DFT results

With DFT (r2SCAN), we obtain for the N-W pair (N_O–W_In) in c-In2O3 (in its lowest form at each charge) (remark: not checked against measurements) a lowest principal value of the elastic dipole (positive if it expands the crystal) (charge +2, Fermi level at the valence band top) of -2.4 eV, a middle principal value of the elastic dipole (positive if it expands the crystal) (charge +2, Fermi level at the valence band top) of -2.1 eV and a highest principal value of the elastic dipole (positive if it expands the crystal) (charge +2, Fermi level at the valence band top) of 0.4 eV.
Calculations on B on C's site next to Mg on Si's site in 4H-SiC (space group P63mc) (in its lowest form at each charge) with DD-r²SCAN (remark: the pair may not be bound; not checked against measurements) yield a lowest principal value of the elastic dipole (positive if it expands the crystal) (charge -3, Fermi level at the valence band top) of 18.0 eV, a middle principal value of the elastic dipole (positive if it expands the crystal) (charge -3, Fermi level at the valence band top) of 18.0 eV and a highest principal value of the elastic dipole (positive if it expands the crystal) (charge -3, Fermi level at the valence band top) of 22.8 eV.
Calculations on the Al-F pair (Al_Si–F_O) in zircon-type ZrSiO4 (in its lowest form at each charge) with HSEsol (remark: not checked against measurements) yield a lowest principal value of the elastic dipole (positive if it expands the crystal) (charge 0) of 2.1 eV, a middle principal value of the elastic dipole (positive if it expands the crystal) (charge 0) of 6.3 eV and a highest principal value of the elastic dipole (positive if it expands the crystal) (charge 0) of 11.7 eV.
Calculations on interstitial Hf (Hf_i) in corundum (Al2O3) (in the lowest form on its migration path) with DFT (PBEsol) (remark: not checked against measurements) yield a lowest principal value of the elastic dipole (positive if it expands the crystal) (charge +2, Fermi level at the valence band top) of 34.1 eV, a middle principal value of the elastic dipole (positive if it expands the crystal) (charge +2, Fermi level at the valence band top) of 34.1 eV and a highest principal value of the elastic dipole (positive if it expands the crystal) (charge +2, Fermi level at the valence band top) of 57.1 eV.
With DD-r²SCAN, we obtain for the S-S pair (S_O–S_O) in baddeleyite-type HfO2 (in its lowest form at each charge) (remark: the supercell may bias an open shell's anisotropy; not checked against measurements) a lowest principal value of the elastic dipole (positive if it expands the crystal) (charge -1, Fermi level at the valence band top) of 3.2 eV, a middle principal value of the elastic dipole (positive if it expands the crystal) (charge -1, Fermi level at the valence band top) of 26.1 eV and a highest principal value of the elastic dipole (positive if it expands the crystal) (charge -1, Fermi level at the valence band top) of 33.3 eV.
Calculations on Ir incorporated on the Ge sublattice (Ir_Ge) in rutile GeO2 (space group P4_2/mnm) (in its lowest form at each charge) with DFT (r2SCAN) (remark: not checked against measurements) yield a lowest principal value of the elastic dipole (positive if it expands the crystal) (charge -1, Fermi level at the valence band top) of 6.7 eV, a middle principal value of the elastic dipole (positive if it expands the crystal) (charge -1, Fermi level at the valence band top) of 11.9 eV and a highest principal value of the elastic dipole (positive if it expands the crystal) (charge -1, Fermi level at the valence band top) of 16.7 eV.
Calculations on the Bi–vacancy pair (Bi_Ge–V_Ge) in alpha-Ge (in its lowest form at each charge) with hybrid DFT (HSE06) (remark: the spin is unsure) yield a lowest principal value of the elastic dipole (positive if it expands the crystal) (charge -1, Fermi level at the valence band top) of -3.1 eV, a middle principal value of the elastic dipole (positive if it expands the crystal) (charge -1, Fermi level at the valence band top) of -3.1 eV and a highest principal value of the elastic dipole (positive if it expands the crystal) (charge -1, Fermi level at the valence band top) of -0.4 eV.
Calculations on the Hf-Y pair (Hf_Al–Y_Al) in wurtzite AlN (in its lowest form at each charge) with hybrid DFT (HSE06) (remark: not checked against measurements) yield a lowest principal value of the elastic dipole (positive if it expands the crystal) (charge -1, Fermi level at the valence band top) of 15.1 eV, a middle principal value of the elastic dipole (positive if it expands the crystal) (charge -1, Fermi level at the valence band top) of 38.8 eV and a highest principal value of the elastic dipole (positive if it expands the crystal) (charge -1, Fermi level at the valence band top) of 39.1 eV.